DFT results

Crystal, Space group, System, Theory, Remark, Result
amorphous Ga-Zn oxide (Ga:Zn = 2:1), -, "Ga atom (neighbours O at 1.90, 1.90, 1.90 and 1.99 Å; nearest metal Zn at 2.85 Å; 1.7 Å from the defect) with the most spin in its sphere at an O vacancy (charge +1; the missing O was bonded to 2 Ga and 1 Zn; nearest metals Zn at 1.6 Å, Ga at 1.7 Å, Ga at 3.1 Å, Ga at 3.3 Å and Ga at 3.3 Å)", LAK on r²SCAN geometries, not checked against measurements; a learned potential made the glass; the isotropic part lacks core polarization; this form is never the stable one in HSE06, isotropic average Tr(A)/3 of the ⁶⁹Ga hyperfine tensor 1303 MHz; ⁶⁹Ga principal HFCC (smallest in magnitude) 1249 MHz; principal ⁶⁹Ga HFCC (middle in magnitude) 1250 MHz; largest-magnitude principal component of the gallium-69 hyperfine interaction 1408 MHz
O(2×2)/Ru(0001) surface with hcp-site O at 1/4 ML coverage, -, "surface Ru atom (bonded to H and 9 Ru; 1.2 Å below the adsorbate-free surface's top heavy atom; one of 2 alike) beside reacted GaEt3 (split into C4H10Ga (on Ru) and C2H5 (on Ru)), coverage 0.99 per nm²", r²SCAN on r²SCAN+rVV10 geometries, other products may be lower, ground-state partial charge on Ru from Bader analysis 0.03 e; Bader charge of Ru with the core hole (hole charge included) -0.25 e
glassy HfO2, -, "reaction Hf-O + H2 → Hf-H + H-O of one molecule with one Hf-O bond, at one 2.35 Å bond picked for a low transition state, with the attacked Hf bonded to 6 O, and the leaving O to 3 Hf at angles of 101° and 139° to the bond", r²SCAN+rVV10, this method missed its lab check on reaction energies; a learned potential made the glass; other bonds change too; the search is unsure in glasses with a metal, "ΔG_rxn (25 °C, each gas at 1 bar) 0.96 eV; ΔG_rxn (400 °C, each gas at 1 bar) 1.47 eV; ΔG_rxn (900 °C, each gas at 1 bar) 2.17 eV"
Zn + Ru system (two neutral atoms in free space), -, lowest electronic state found, scalar-relativistic r²SCAN, -, energy of the next electron configuration found above the lowest at 1.8 Å separation 0.56 eV; energy of the next electron configuration found above the lowest at 2 Å separation 0.14 eV; energy of the next electron configuration found above the lowest at 2.2 Å separation 0.20 eV; energy of the next electron configuration found above the lowest at 2.4 Å separation 0.12 eV
thermal ALD of Rh on Rh(111) using Rh(hfac)(CO)2 followed by HCHO, -, "doses: 10 Pa for 2 s then 100 Pa for 10 s, with 5 s purges, hfac: hexafluoroacetylacetonate", a mean-field microkinetic model on r²SCAN+rVV10//rev-vdW-DF2 (worse than guessing on published processes), "this model missed its lab check; the model has no sink for the precursor's carbon, so any that stays limits growth; the slab's lower magnetic state isn't used; no growth of Rh, with solid C favoured; that may be false, as this functional puts deposition too far uphill", net Rh deposition per ALD cycle at 100 °C 0.00 atoms/nm²; net Rh deposition per ALD cycle at 200 °C 0.075 atoms/nm²
hafnon (hafnium(IV) silicate), -, "pair made of the hydrogen interstitial and nitrogen on the oxygen site, charge -1, spin 1/2, about C1 symmetry, nucleus: O with 1 Si at 1.61 Å and 2 Hf at 2.18 to 2.19 Å, 2.19 Å from the atom with the most spin", PBEsol on HSE06 geometries, "this charge is never the stable one; not a gapped ground state in this method; the sign means little, as η is near 1", ¹⁷O NQCC -2.45 MHz
dissociative electron capture by gaseous SnCl2(OH) to give SnCl(OH)⁻ and atomic chlorine, -, -, B2GP-PLYP-D3(BJ)//ωB97X-D3(BJ), not checked against measurements, thermochemical onset at 0 K 0.65 eV
"HfO2 (monoclinic, P21/c) with an overall Sr cation-site occupancy of 6.25%, a compensating O-site vacancy fraction of 3.12% and dopants filling in sequence consecutive cation planes parallel to the polar phase's ac plane", -, "stress-free, Hf30Sr2O62 cell", HSE, not checked against measurements, ⟨ε∞⟩ 4.15
one added water molecule (whole or as two hydroxyls) in amorphous InGaZnO4 of low density (5.24 g/cm³), -, "at a site beside a void where it rests at charge 0 as two hydroxyls, with O bonded to Zn at 2.04 Å, In at 2.15 Å, In at 2.61 Å, and O bonded to Zn at 1.90 Å, Zn at 2.00 Å, Fermi level at the conduction band minimum, against water vapour", HSE06 (relaxed in HSE06), "a learned potential made the glass; not checked against measurements, and a related check on crystals missed; without dispersion; one site in one model", "defect formation energy, q = 0 -1.24 eV"
Zn_Mo point defect in suspended monolayer 2H-MoS2, -, -, rev-vdW-DF2, "a lower bound, as the guest's own compounds aren't counted; not checked against measurements", "E_f(q = 0), Mo-rich, μ_Zn = μ(hcp Zn) 5.44 eV; E_f(q = 0), S-rich, μ_Zn = μ(hcp Zn) 2.77 eV"
adsorbed TMA on the clean RuO2 (110) facet, -, "coverage 0.85 per nm², intact", vdW-DF2, "the same calculation in r2SCAN+rVV10 missed its lab check; at best metastable, as a reacted form is lower in r2SCAN+rVV10", binding energy relative to ½ Al2Me6(g) (negative = more stable than the free dimer) -1.38 eV
rhombohedral nickel subselenide, -, r2SCAN structure, HSE06 + Boltzmann transport with a constant mean free path, the same calculation in r2SCAN missed its lab check, nH(295 K) from the magnitude of the mean Hall coefficient 4.10 ×10²² cm⁻³; μH/λ at 295 K (mean free path λ in nm) 0.944 cm²/Vs
gallium mononitride, -, "pair made of a gallium monovacancy and fluorine on the nitrogen site, charge 0, spin 1/2, about C1 symmetry, nucleus: Ga with 4 N at 1.93 to 1.95 Å, 1.93 Å from the atom with the most spin", DD-PBE0 on HSE06 geometries, -, ⁶⁹Ga nuclear quadrupole coupling eQV_zz/h 8.14 MHz; spin density integrated over the atom's Voronoi cell -0.001 electrons
the gas-phase dissociation GeMe(NH2)2 → GeMe(NH2) + NH2, -, -, CCSD(T)//ωB97X-D3(BJ), not checked against measurements, bond cleavage energy at 0 K 1.87 eV
Si-precovered (12.8 adatoms/nm²) mixed Co/Si termination of CoSi(100) with one H adatom added, -, 1.56 nm² cell, r²SCAN+rVV10//rev-vdW-DF2, the same calculation in rev-vdW-DF2 missed its lab check on clean surfaces; the slab's lower magnetic state isn't used, E_f [reference species: H2(g)] -0.65 eV
germanium, Fd-3m, "aluminum on a germanium site at a coherent twin boundary (CTB) on (111), charge -1", r²SCAN (VASP), -, QTAIM charge of Al in the site adjacent to the fault plane 1.8 e; closest aluminum–germanium contact at the position nearest the plane of the fault 2.452 Å; off-site shift Δr(Al) at the site closest to the fault 0.01 Å; aluminum Bader net charge away from the fault (bulk-like site) 1.8 e; shortest Al–Ge bond length far from the fault 2.451 Å; off-site shift Δr(Al) at a site remote from the fault 0.00 Å
the second intermediate in the aqueous cleavage of the Si-Ge bond of Si(OH)3-GeH3 (a cluster model of SiGe) by OH⁻, -, "3 further explicit waters, etchant at 1 mol/L, associative path; at this point: with the bond broken and a new group on the center", ωB97M-V/SMD//B3LYP-D4, -, IAO partial charge of the central Si 1.93 e; leaving-germanium IAO charge -0.38 e
amorphous InGaZnO_x (In/Ga/Zn molar ratio 10/1/1), -, "H atom (of a hydroxyl; nearest O at 0.980 and 2.09 Å; its O has Zn at 2.16 Å (which has 4 O), In at 2.31 Å (6 O), In at 2.34 Å (6 O)) at interstitial H (charge -1; as a hydroxyl; nearest metals Zn at 2.5 Å, In at 2.6 Å, In at 2.6 Å, In at 3.0 Å and In at 3.3 Å)", r²SCAN, "such values missed their lab check, which had only other elements; a learned potential made the glass; it may ionize in a larger cell; metals trap two of the electrons, and in HSE06 such forms are almost never as stable as charge +1", C_Q(²H) 0.257 MHz; EFG asymmetry parameter η 0.07
"hydrogenated amorphous silicon, with 10% H (modelled as H12Si108)", -, "reaction Si-Si + HF → Si-F + H-Si of one molecule with one Si-Si bond, at one 2.49 Å bond picked for a low transition state, with the attacked Si bonded to 4 Si, and the leaving Si to 4 Si at angles of 82°, 111° and 132° to the bond, at the transition state", r²SCAN+rVV10, a learned potential made the glass; other bonds change too; the highest of 2 saddles, ν_imag (rest of the glass frozen) 1006 cm^-1; Si–Si distance between the attacked center and the leaving atom 2.73 Å; interatomic distance from the attacked Si center to the F of the reacting molecule 2.85 Å; separation between the incoming molecule's F and the transferred H 1.35 Å; distance between the leaving Si and the transferred H 1.93 Å
decomposition of surface-bound CH3CN to surface-bound CH3C and nitrogen adatom on Ir(111), -, -, optB88-vdW//rev-vdW-DF2, the same calculation in rev-vdW-DF2 missed its lab check, barrier height from the adsorbed reactant to the transition state 0.98 eV; transition-state energy referenced to the vapor-phase reactant -0.25 eV
α-cristobalite SiO2(101) with 4.9 single silanols per nm², -, "band of the Si-C stretch of CH2 bonded to C and Si (mixed with the skeletal bend at Si bonded to C, two Cl and O; symmetric Si-O stretch of O bonded to two Si; one mode per cell) at the reacting site after the step O-H* + Si(nPr)Cl3 → O-Si(nPr)Cl2* + HCl, 1.6 nm² cell", r²SCAN+rVV10, the product may have lower forms, mean bond length ⟨r⟩ of the stretching bonds 1.841 Å; longitudinal Cartesian force constant between the bonded atoms 15.8 eV/Å²; participation of the named motion in the band 33 %
tantalum disilicide, P6222, germanium on the tantalum site, r²SCAN + defect scattering theory, not checked against measurements, orientationally averaged specific residual resistivity (dilute limit) 65.5 μΩ cm per at.%; specific residual resistivity along the a axis (dilute limit) 82.7 μΩ cm per at.%; dilute-limit defect resistivity per at.% for current along c 30.9 μΩ cm per at.%
bond scission in SiCl3N(CH3)2* yielding SiCl2N(CH3)2* + Cl* on Si-terminated TiSi(210) (axes chosen so that b < c < a), -, -, harmonic transition-state theory on optB88-vdW//rev-vdW-DF2, the same calculation in rev-vdW-DF2 missed its lab check on barriers, "log10(k1/s⁻¹), forward step, T = 200 °C 7.6; log10(k1/s⁻¹), forward step, T = 300 °C 8.3; log10(k1/s⁻¹), forward step, T = 400 °C 8.7; lg(k_rev/s⁻¹) at 300 °C, site-normalised, unit coverages -3.8; log₁₀ of the surface reaction probability per collision from the gas phase at 300 °C -0.9"
the reaction CH2NH2* → CHNH2* + H* on Al-terminated γ-TiAl(110), -, -, r²SCAN+rVV10//rev-vdW-DF2, not checked against measurements; the slab's lower magnetic state isn't used, ΔE of reaction with adsorbates at infinite separation -0.18 eV
amorphous Si3N4 with surface densities of 4.3 NH2 and 4.3 NH per nm², -, "reaction [C5H7O2]* + HfCp(NMe2)3 → NMe2* + [C5H7O2]Hf(C5H5)(NMe2)2 (HfCp(NMe2)3 = (cyclopentadienyl)tris(dimethylamido)hafnium) at a full inhibitor layer of acetylacetone (enol) (bound by Hacac + NH2* → C5H7O2* + NH3; 3.4 per nm²), 1.16 nm² cell, gas at 10 Pa", transition-state theory on rev-vdW-DF2//r²SCAN+rVV10, "not checked against measurements; a structure isn't fully relaxed; from a constrained structure, not a true saddle; its edge-sharing tetrahedra may be unusually reactive; one patch of a glass that a learned potential made; other bonds change too; the slab has a lower form; with estimated vibrations", "Arrhenius activation energy Ea with the adsorbed state as initial state, T = 250 °C 5.37 eV; log k (base 10, k in s⁻¹) for the surface reaction from the adsorbed state at 250 °C -38.6; decadic logarithm of the reaction probability per incident molecule at 250 °C -54.7"
Cl⁻ production by DEA to gas-phase AsFCl2 with AsFCl as the neutral fragment, -, -, ωB97M-V//ωB97X-D3(BJ), not checked against measurements, thermochemical onset at 0 K -0.28 eV
"one platinum atom on an unsupported, defect-free monolayer of InSe", -, -, HSE06+rVV10 on r²SCAN+rVV10 geometries, not checked against measurements, activation energy for penetration of the sheet from its lowest-energy site 1.99 eV
zinc-blende GeSi, -, cerium on the silicon site, HSE, -, "shortest Ce–Ge bond length, q = +1 2.75 Å; magnitude of the Ce displacement from its lattice site for defect charge +1 1.16 Å; shortest Ce–Ge bond length, q = -1 2.79 Å; magnitude of the Ce displacement from its lattice site for defect charge -1 1.14 Å"
gaseous ZnClI, -, name: chloroiodozinc, ωB97X-D3(BJ), -, zero-point energy 0.054 eV
5-fold site of α-AlF3(01-12), -, "reaction Al* + N2H4(g) → Al(N2H4)* at a top Al atom (originally bonded to 5 F), 1.92 nm² cell", rev-vdW-DF2//r²SCAN+rVV10, not checked against measurements, ligand-uptake reaction energy -2.33 eV
(110) MgF2, -, "reaction MgBr* + F* → Mg vacancy + MgFBr(g) at a top Mg atom (originally bonded to 5 F), 1.58 nm² cell", r²SCAN+rVV10, not checked against measurements; a state may be metastable, desorption energy of the etching product 4.93 eV
Al3Sc, Pm-3m, W on Al's site, r²SCAN, -, QTAIM atomic charge q(W) -2.11 e; W magnetic moment 0.0 Bohr magnetons; V_rel 2.4 Å³; closest W-Al contact 2.79 Å; closest W-Sc contact 2.92 Å